DFT results

When an extra Ni atom in amorphous SiO2 of ordinary density, built by bond switching (mean over cells' lowest sites) is calculated with HSE06 on r2SCAN geometries (remark: not checked against measurements; the glass is a bond-switching model), the ε(2+/+) − E_v is 2.30 eV, the ε(+/0) − E_v is 5.00 eV and the ε(0/-) − E_v is 5.71 eV.

When the sulfur interstitial (S_i) in tantalum(IV) carbide (TaC) in Fm-3m (most stable site, S takes a site of C and pushes that atom out, S next to 1 C and 6 Ta, host C displaced off the lattice sites) is calculated with r2SCAN, the q_Bader(S) is -1.21 e and the S Bader volume is 15.3 Å^3.

We ran r2SCAN on r2SCAN+rVV10 geometries on a surface Zn atom (bonded to 3 O, and to N of the adsorbate; 1.1 Å below the adsorbate-free surface's top heavy atom) beside the adsorbed product of the step O-In(NMe2)2* + H2O → O-In(NMe2)(OH)* + HNMe2 (earlier: In(NMe2)3 monomer binds at O-H and loses NMe2 as HNMe2) on hydroxylated wurtzite ZnO(0001) surface with 5.6 OH per nm² in bridge sites (adsorption density 0.92 nm⁻²) (remark: the slab has an unscreened polarization field; the product may have lower forms) and found that its ground-state q_Bader(Zn) is 1.24 e and its Bader atomic charge q(Zn) in the core-hole final state, hole charge counted is 1.81 e.

We ran spin-polarized r2SCAN+rVV10 on geometries relaxed without spin on a shorted capacitor of polar (Pca21) Hf0.5Zr0.5O2 (001) between O-ended RuO2(100) electrodes (8 cation planes thick, ordered alloy, rutile RuO2 strained to fit the film, abrupt single-domain model, polarization counted from cubic fluorite, with 1/2 H added for each outermost cation at its top interface, polarized away from the top interface) (remark: not checked against measurements; an energy is sensitive to spin; the reference film became distorted at an interface; includes any change in the interface's reconstruction) and found that its energy of H addition to the stoichiometric interface, relative to H2 at 0 K, uncorrected is -1.31 eV per H added.